MACE-MPA-0 (machine-learned potential) gives ordered Hf0.5Zr0.5IrCoPb (P-4m2, No. 115) a Hill shear modulus of 43.31 GPa, a Young's modulus (Voigt–Reuss–Hill average) of 120.0 GPa, a single-crystal elastic constant C11 of 232.9 GPa, a single-crystal elastic constant C12 of 112.1 GPa, a single-crystal elastic constant C13 of 168.1 GPa and a single-crystal elastic constant C33 of 219.8 GPa. MACE-MPA-0 (machine-learned potential) gives Ce2NiRh5B2 (I4/mmm) a Hill shear modulus of 51.92 GPa, a Young's modulus (Voigt–Reuss–Hill average) of 142.1 GPa, a single-crystal elastic constant C11 of 252.1 GPa, a single-crystal elastic constant C12 of 167.2 GPa, a single-crystal elastic constant C13 of 123.3 GPa and a single-crystal elastic constant C33 of 286.4 GPa. PET-MAD-S 1.6 (machine-learned potential) gives Ba2Au6MgTl5 (Pm) a Hill shear modulus of 14.29 GPa, a Young's modulus (Voigt–Reuss–Hill average) of 38.76 GPa, a ν_VRH of 0.356, a polycrystalline longitudinal sound velocity of 2.368 km/s, a v_t (polycrystal) of 1.120 km/s and a Debye temperature from elastic wave velocities of 126.6 K. PET-MAD-S 1.6 (machine-learned potential) gives Zr5Si2C3 (R-3m, No. 166) (on the lattice of Zr5Ga2C3) a Hill shear modulus of 96.76 GPa, a Young's modulus (Voigt–Reuss–Hill average) of 233.9 GPa, a single-crystal elastic constant C11 of 256.3 GPa, a single-crystal elastic constant C12 of 74.75 GPa, a single-crystal elastic constant C13 of 73.74 GPa and a single-crystal elastic constant C33 of 247.6 GPa. r2SCAN+D3(BJ) predicts that AlSeF (P-1, No. 2) has a Hill shear modulus of 13.94 GPa, a Young's modulus (Voigt–Reuss–Hill average) of 35.92 GPa and a ν_VRH of 0.288. DFT-PBEsol gives Al2GeSe (I-42d, No. 122) (at 4 GPa) a Hill shear modulus of 30.43 GPa, a Young's modulus (Voigt–Reuss–Hill average) of 80.67 GPa, a single-crystal elastic constant C11 of 100.6 GPa, a single-crystal elastic constant C12 of 67.03 GPa and a single-crystal elastic constant C13 of 62.84 GPa. rev-vdW-DF2 gives CdGeI4 (C2/m) a Hill shear modulus of 8.60 GPa, a Young's modulus (Voigt–Reuss–Hill average) of 22.07 GPa and a ν_VRH of 0.283. SevenNet-l3i5 (machine-learned potential) predicts that CoFe2Zr3 (P4/mmm, No. 123) has a Hill shear modulus of 32.23 GPa, a Young's modulus (Voigt–Reuss–Hill average) of 90.24 GPa, a single-crystal elastic constant C11 of 209.9 GPa, a single-crystal elastic constant C12 of 120.3 GPa, a single-crystal elastic constant C13 of 119.1 GPa and a single-crystal elastic constant C33 of 214.4 GPa. DFT-PBEsol predicts that Al4CuNi2 (I4/mmm, No. 139) (remark: doubtful) has a Hill shear modulus of 58.78 GPa, a Young's modulus (Voigt–Reuss–Hill average) of 150.6 GPa, a single-crystal elastic constant C11 of 188.0 GPa, a single-crystal elastic constant C12 of 66.68 GPa, a single-crystal elastic constant C33 of 185.6 GPa and a ν_VRH of 0.281. PET-OMAD-S (machine-learned potential) gives AlCdMg6 (P4/mmm, No. 123) a Hill shear modulus of 20.09 GPa, a Young's modulus (Voigt–Reuss–Hill average) of 52.36 GPa, a single-crystal elastic constant C11 of 62.50 GPa, a single-crystal elastic constant C12 of 36.11 GPa, a single-crystal elastic constant C13 of 33.32 GPa and a single-crystal elastic constant C33 of 67.97 GPa. SevenNet-l3i5 (machine-learned potential) gives AlNiLa (C2/m, No. 12) a Hill shear modulus of 25.37 GPa, a Young's modulus (Voigt–Reuss–Hill average) of 66.62 GPa, a ν_VRH of 0.313, a polycrystalline longitudinal sound velocity of 3.978 km/s, a v_t (polycrystal) of 2.076 km/s and a Debye temperature from elastic wave velocities of 250.2 K. Experiment gives AlNiLa (phase not stated) a Debye temperature of 228 K (calorimetric, heat capacity). DFT (r2SCAN) gives K2CuAuC4 (P4/mmm) (on the lattice of Rb2CuAuC4) a Hill shear modulus of 14.78 GPa, a Young's modulus (Voigt–Reuss–Hill average) of 37.64 GPa, a single-crystal elastic constant C11 of 19.92 GPa, a single-crystal elastic constant C12 of 4.19 GPa and a single-crystal elastic constant C13 of -0.18 GPa. PET-OMat-S (machine-learned potential) gives Al2Ni3Y (Cmmm, No. 65) a Hill shear modulus of 64.26 GPa, a Young's modulus (Voigt–Reuss–Hill average) of 164.0 GPa, a ν_VRH of 0.276, a polycrystalline longitudinal sound velocity of 5.930 km/s, a v_t (polycrystal) of 3.298 km/s and a Debye temperature from elastic wave velocities of 444.0 K. PET-OMat-S (machine-learned potential) gives ordered Sr1.5Ca1.5Zn (P2/m, No. 10) a Hill shear modulus of 11.53 GPa, a Young's modulus (Voigt–Reuss–Hill average) of 28.47 GPa, an energy relative to the ordered Pmma structure of -0.095 meV atom⁻¹, a ν_VRH of 0.234, a polycrystalline longitudinal sound velocity of 3.421 km/s and a v_t (polycrystal) of 2.015 km/s. DFT-PBEsol predicts that SrB6 (Pm-3m, No. 221) has a Hill shear modulus of 111.8 GPa, a Young's modulus (Voigt–Reuss–Hill average) of 269.4 GPa, a single-crystal elastic constant C11 of 427.1 GPa, a single-crystal elastic constant C12 of 14.56 GPa, a single-crystal elastic constant C44 of 72.32 GPa and a ν_VRH of 0.205. MACE-MPA-0 (machine-learned potential) gives NbLu2KO6 (P2_1/c, No. 14) a Hill shear modulus of 54.49 GPa, a Young's modulus (Voigt–Reuss–Hill average) of 137.5 GPa, a ν_VRH of 0.262, a polycrystalline longitudinal sound velocity of 5.007 km/s, a v_t (polycrystal) of 2.844 km/s and a Debye temperature from elastic wave velocities of 388.3 K. SevenNet-0 (machine-learned potential) gives CoCaF5 (Immm, No. 71) a Hill shear modulus of 24.78 GPa, a Young's modulus (Voigt–Reuss–Hill average) of 63.43 GPa, a highest phonon frequency at q = 0 for the cell used in the calculation of 441.5 cm^-1, a ν_VRH of 0.280, a polycrystalline longitudinal sound velocity of 5.089 km/s and a v_t (polycrystal) of 2.813 km/s. DFT (LDA) predicts that BiInCdTe (R3m, No. 160) has a Hill shear modulus of 16.02 GPa, a Young's modulus (Voigt–Reuss–Hill average) of 42.98 GPa, a single-crystal elastic constant C11 of 69.53 GPa, a single-crystal elastic constant C12 of 34.84 GPa, a single-crystal elastic constant C13 of 30.30 GPa and a single-crystal elastic constant C33 of 75.90 GPa. BEEF-vdW gives PbCdRb2Te4 (I-42m, No. 121) a Hill shear modulus of 7.35 GPa, a Young's modulus (Voigt–Reuss–Hill average) of 18.85 GPa, a single-crystal elastic constant C11 of 24.84 GPa, a single-crystal elastic constant C12 of 9.17 GPa, a single-crystal elastic constant C13 of 6.53 GPa and a single-crystal elastic constant C33 of 36.27 GPa. SevenNet-l3i5+D3(BJ) (machine-learned potential) predicts that C26H8I2F14N2O4 (P-1, No. 2) has a Hill shear modulus of 4.37 GPa, a Young's modulus (Voigt–Reuss–Hill average) of 11.55 GPa and a ν_VRH of 0.321. PET-OMat-S (machine-learned potential) predicts that Au5Os4 (I4/mmm, No. 139) has a Hill shear modulus of 61.98 GPa, a Young's modulus (Voigt–Reuss–Hill average) of 168.8 GPa, a single-crystal elastic constant C11 of 254.6 GPa, a single-crystal elastic constant C12 of 151.2 GPa, a single-crystal elastic constant C13 of 182.3 GPa and a single-crystal elastic constant C33 of 318.4 GPa. PET-MAD-S 1.6 (machine-learned potential) gives Ga3In3P5As (P3m1, No. 156) a Hill shear modulus of 37.39 GPa, a Young's modulus (Voigt–Reuss–Hill average) of 94.81 GPa, a single-crystal elastic constant C11 of 123.2 GPa, a single-crystal elastic constant C12 of 43.28 GPa, a single-crystal elastic constant C13 of 34.47 GPa and a single-crystal elastic constant C33 of 142.1 GPa. PET-OMat-S (machine-learned potential) gives Ru3MnNb2 (P4/mmm, No. 123) (remark: not the ground state) a Hill shear modulus of 75.98 GPa, a Young's modulus (Voigt–Reuss–Hill average) of 202.8 GPa, a single-crystal elastic constant C11 of 297.7 GPa, a single-crystal elastic constant C12 of 188.3 GPa, a single-crystal elastic constant C13 of 147.0 GPa and a single-crystal elastic constant C33 of 280.7 GPa. MACE-MPA-0 (machine-learned potential) predicts that GaPd9Sc2 (P4/mmm, No. 123) has a Hill shear modulus of 53.21 GPa, a Young's modulus (Voigt–Reuss–Hill average) of 141.2 GPa, a single-crystal elastic constant C11 of 183.7 GPa, a single-crystal elastic constant C12 of 111.8 GPa, a single-crystal elastic constant C13 of 113.7 GPa and a single-crystal elastic constant C33 of 180.0 GPa.